F-terminated Si$_{0.5}$Ge$_{0.5}$(100)-(2×1) with one F per dimer atom, etch step (*Ge)(*Si)SiF2 + HF(g) → (*Ge)SiF3 + *SiH (HF breaking the Si-Si back bond; once the site has reacted with 1 F2), at the Si that starts bonded to F at 1.59, F at 1.59, Si at 2.34 and Ge at 2.38 Å, whose 2.34 Å bond breaks, 1.22 nm² cell
functional: HSE06-D3(BJ)//r²SCAN+rVV10 with a ωB97M-V cluster correction
remark: not checked against measurements; one random arrangement of the alloy
E$_{ads}$ = E(surface + reactant) − E(surface) − E(reactant): -0.42 eV
ΔE (separated reactants → product): -1.30 eV

α-quartz SiO$_2$(0001) slab terminated with 9.7 fluorine atoms per nm², etch step (*O)2SiF2 + COF2(g) → (*O)SiF3 + *OCOF (COF2 breaking the Si-O back bond), cell area 1.44 nm²
functional: r²SCAN+rVV10
remark: not checked against measurements
E$_{ads}$ = E(surface + reactant) − E(surface) − E(reactant): -0.30 eV
ΔE (separated reactants → product): 0.45 eV
reaction energy E$_{rxn}$ of product formation at the best site located, referenced to infinitely separated reactants: 0.29 eV

Si(110) surface with its remaining dangling bonds terminated by H, reaction SiCl4(g) → SiCl3* + Cl* (dissociative adsorption) at two bonded surface atoms (bare Si and bare Si), 1.25 nm² supercell
functional: HSE06-D3(BJ)//r²SCAN+rVV10 with a CCSD(T) cluster correction
remark: not checked against measurements
adsorption energy before reaction, E(adsorbed) − E(separated): -0.43 eV
reaction energy ΔE, separated reactants → product: -2.35 eV

hydrogen-terminated germanium (111) with one Ge-H bond per top-layer atom, etch step (*Ge)SiHF2 + H2O(g) → *GeH + SiHF2(OH)(g) (H2O breaking the last Si-Ge back bond), cell area 1.25 nm²
functional: RPBE//r²SCAN+rVV10
remark: not checked against measurements
E$_{ads}$ = E(surface + reactant) − E(surface) − E(reactant): 0.17 eV
reaction energy from separated reactants to separated products: -0.93 eV
reaction energy from separated reactants to adsorbed products: -0.81 eV
desorption energy of the gas-phase product: -0.13 eV